Computed values

Sr2Pd6GaAs (space group R-3m) was studied in r2SCAN meta-GGA, where its ΔH_f equals -0.68 eV per atom. Ta10Al6B (space group P-31m) was studied in r2SCAN meta-GGA, where its N(E_F) equals 0.59 per eV per atom. C14H14OSe (space group P-1) was studied in HSE06 hybrid DFT, where its theoretical minimum vertical gap between the valence and conduction bands equals 4.42 eV and its theoretical band gap in the presence of spin-orbit coupling equals 4.37 eV. Within r2SCAN meta-GGA, TiZnAl6 (space group P4/mmm) is found to have a zz component of the Ti electric-field-gradient tensor in its principal axis system of 0.51 ×10²¹ V/m², a Ti-site field-gradient asymmetry parameter of 0.00, a Ti NQCC (absolute value) of 3.05 MHz, a position of the highest-frequency peak in the titanium NQR spectrum of 0.653 MHz, a zz component of the Zn electric-field-gradient tensor in its principal axis system of -2.05 ×10²¹ V/m² and a Zn-site field-gradient asymmetry parameter of 0.00. Within r2SCAN meta-GGA, LaRh2Sn2 (space group I4/mmm) is found to have an average Bader charge of La of 1.57 e, an average Bader charge of Rh of -0.79 e and an average Bader charge of Sn of 0.01 e. AgZn3 (space group Imm2) was studied in r2SCAN meta-GGA, where its resistivity–mean free path product along the worst axis equals 9.91 ×10⁻¹⁶ Ω m². Ru2PdGa3 (space group P4/mmm) was studied in r2SCAN meta-GGA, where its volume-normalised absorption cross-section of a small spherical particle in water over 400–700 nm equals 15 μm²/μm³ and its volume-normalised absorption cross-section of a small spherical particle in water over 700–1350 nm equals 9.6 μm²/μm³. CaAgGa (space group P-6m2) was studied in r2SCAN meta-GGA, where its 3d-projected local density of states at the Fermi level per eV per calcium atom equals 0.36, its 4d-projected local density of states at the Fermi level per eV per silver atom equals 0.059, its 4s-projected local density of states at the Fermi level per eV per gallium atom equals 0.037 and its 4p-projected local density of states at the Fermi level per eV per gallium atom equals 0.82. Within r2SCAN meta-GGA, SrPd4Bi (space group F-43m) is found to have a bare Drude plasma energy of 3.48 eV, a lowest-energy plasmon of 9.17 eV, a plasmonic FOM (−Re ε/Im ε) at 633 nm of 0.58, a fraction of incident sunlight absorbed by an opaque specimen of 40 %, a visible light transmittance of a 10 nm film of 30 % and a mean imaginary part of the interband dielectric function from 800 to 2500 nm of 38. Within r2SCAN+rVV10, NaAgSnI4 (space group Imma) is found to have an energy above the hull (EAH) of 26 meV/atom, a cohesion energy of 2.64 eV per atom, a ρ of 4.80 g/cc and a spin-orbit-corrected formation energy per atom of -0.678 eV per atom. Within r2SCAN meta-GGA, Sr3Zn2Al9 (space group Immm) is found to have a zz component of the Zn electric-field-gradient tensor in its principal axis system of 1.43 ×10²¹ V/m², a Zn-site field-gradient asymmetry parameter of 0.79, a Zn NQCC (absolute value) of 4.23 MHz and a position of the highest-frequency peak in the zinc NQR spectrum of 1.16 MHz. Within r2SCAN shifted to the HSE06 gap, Cs2W3O9(TeO3) (space group P63) is found to have a long-wavelength index of refraction of 2.05, a high-frequency dielectric constant of 4.22, an index of refraction at 589 nm of 2.12, a long-wavelength Δn of 0.018, an optical anisotropy Δn (589 nm) of 0.028 and an Abbe coefficient of 23. ordered Sr0.5Ca0.5PdSn2 (space group Amm2) was studied in r2SCAN meta-GGA, where its C11 equals 93.8 GPa, its C12 equals 67.5 GPa, its C13 equals 30.4 GPa, its C22 equals 118 GPa, its C23 equals 40.1 GPa and its C33 equals 72.8 GPa. PbInCl3 (space group R-3) was studied in r2SCAN+rVV10, where its energy above the hull (EAH) equals 62 meV/atom, its cohesion energy equals 3.16 eV per atom, its ρ equals 4.74 g/cc and its spin-orbit-corrected formation energy per atom equals -1.157 eV per atom. Cd2PtO4 (space group Pbam) was studied in r2SCAN meta-GGA, where its per-atom electron population of the occupied Cd(4d) states equals 9.9, its cadmium 4d band centre (filled states only, valence band top at zero) equals -7.44 eV, its per-atom electron population of the occupied Pt(5d) states equals 7.6, its platinum 5d band centre (filled states only, valence band top at zero) equals -3.70 eV, its per-atom electron population of the occupied O(2p) states equals 5.1 and its oxygen 2p band centre (filled states only, valence band top at zero) equals -3.61 eV. MgCrB4 (space group P6/mmm) was studied in r2SCAN meta-GGA, where its G-modulus equals 160 GPa, its Young's modulus equals 367 GPa, its negative ratio of transverse to axial strain equals 0.15, its ρ equals 3.79 g/cc, its bulk modulus under hydrostatic loading equals 171 GPa and its A^U equals 0.90. Within r2SCAN meta-GGA, Sr3Au4Zn4 (space group Immm) is found to have an optical reflectivity R at 450 nm of 62 %, an optical reflectivity R at 550 nm of 61 %, an optical reflectivity R at 633 nm of 66 % and an optical reflectivity R at 650 nm of 68 %. Within r2SCAN+rVV10, BaRuGe (space group P4/nmm) is found to have a bulk modulus B_0 of 32 GPa. Within r2SCAN meta-GGA, InTi5Se8 (space group C2/m) is found to have a ΔH_f of -1.25 eV per atom. CaYCu2 (space group Amm2) was studied in r2SCAN meta-GGA, where its optical dielectric constant (real part, 633 nm) equals -11 and its imaginary part of the relative permittivity at 633 nm equals 8.9. Within r2SCAN+SOC, ordered NaAlTe1.5S0.5 (space group C2) is found to have an energy separation of the spin-split valence bands of 59 meV, a VB spin-splitting coefficient α of 0.37 eV Å, a spin splitting Δ_CB of 0.00 meV and a k-linear conduction-band spin-splitting coefficient of 0.11 eV Å. La3AlSi2 (space group Pnma) was studied in r2SCAN meta-GGA, where its average Bader charge of La equals 1.20 e, its average Bader charge of Al equals 0.68 e and its average Bader charge of Si equals -2.14 e. Ca2La3Si3O13 (space group P63/m) was studied in r2SCAN meta-GGA, where its ΔH_f equals -3.37 eV per atom. Within r2SCAN+rVV10, AgHgI2 (space group P-1) is found to have a first-neighbor distance r(Hg–Hg) of 2.59 Å, a minimum Hg–I interatomic distance of 2.71 Å and a minimum Ag–I interatomic distance of 2.84 Å.